## RuB2 (space group Pmmn), Al substituting for B, 1 in 16
DFT-HSE06 results
remark: doubtful: it includes the strain energy of another functional's geometry
substitution energy: 2.0 eV

## ilmenite-type CuVO3 (space group R-3, no. 148), Y_V, site fraction 1/8
DFT-HSE06 results
remark: doubtful: it includes the strain energy of another functional's geometry
substitution energy: -1.6 eV

## Ga6NP2As3 (space group C2, no. 5), neutral As_i, 36-atom host supercell
GAM results
remark: doubtful
total magnetization of the cell: 0.351 Bohr magnetons
largest atomic spin magnetic moment: 0.089 Bohr magnetons

## In2S3 (space group Cm, no. 8), two-dimensional structure, layer count 1
PET-OMAD-S+D3(BJ) (machine-learned potential) results
cleaving energy: 0.5 J m⁻²

## Y4ScP5 (space group I4/m, no. 87), neutral Y_i, 30-atom host supercell, chemical potentials taken from the elemental phases
PET-OMat-S (machine-learned potential) results
defect formation enthalpy ΔH_f: 2.4 eV

## GeTe3 (space group P4/mmm, no. 123)
DFT-r2SCAN results
electronic DOS in a window of about ±0.4 eV centered on the Fermi energy: 0.389 states/eV per atom

## CsRb3Hg4 (space group P1)
DFT-PBEsol results
formation energy from the elements: -0.2 eV atom⁻¹

## Sn2GeSe6 (space group C2/m), sheet, 1 layer
r2SCAN+D3(BJ) results
E_vac − E_CBM: 5.5 eV